{"formula": "BaCa2S3", "sg": "P-3m1, trigonal", "case": "on the lattice of BaSr2S3", "xc": "PBE0", "theoretical lowest direct bandgap [eV]": 4.529}
{"formula": "Mg5ZnO6", "sg": "P4/mmm, tetragonal", "xc": "mBJ", "theoretical bandgap energy [eV]": 4.62}
{"formula": "ZnTiN2", "sg": "I-42d, tetragonal", "xc": "GLLB-SC", "electron effective mass [m₀]": 0.82}
{"formula": "MgPdZn2", "sg": "I4/mmm, tetragonal", "xc": "r2SCAN meta-GGA", "intrinsic resistivity at 300 K [μΩ-cm]": 7.6}
{"formula": "KTlS5", "sg": "Cm", "case": "on the lattice of RbTlS5", "xc": "r2SCAN meta-GGA", "remark": "without LO-TO splitting", "highest-frequency Γ mode without LO–TO splitting [cm⁻¹]": 495}
{"formula": "In3Al2AsSb4", "sg": "R3m, rhombohedral", "case": "at 0.5 GPa", "xc": "DFT (PBEsol)", "volume per atom [Å³ per atom]": 30.7}
{"formula": "Zn6SeSTe4", "sg": "I222, orthorhombic", "case": "-2.4% biaxial strain in the (010) plane, other dimensions held", "xc": "HSE06 hybrid DFT", "remark": "without LO-TO splitting", "highest-frequency Γ mode without LO–TO splitting [cm⁻¹]": 290}
{"formula": "Hf2ZnN", "sg": "R-3m, rhombohedral", "case": "+2.4% biaxial strain in the (0001) plane, other dimensions held", "xc": "r2SCAN meta-GGA", "lowest zone-center optical phonon frequency (negative if imaginary) [cm⁻¹]": 108.6}